Task: estimate the r2SCAN on HSE06 geometries result for Li on Al's site next to O on N's site in wurtzite AlN (P63mc) (charge 0, spin 1/2, about Cs symmetry, nucleus: Al with 4 N at 1.87 to 1.91 Å, 1.89 Å from the atom with the most spin, mean of 2 alike).
Answer: quadrupole coupling eQVzz/h of ²⁷Al 5.18 MHz and net spin on the atom (in its Voronoi cell) -0.005 electrons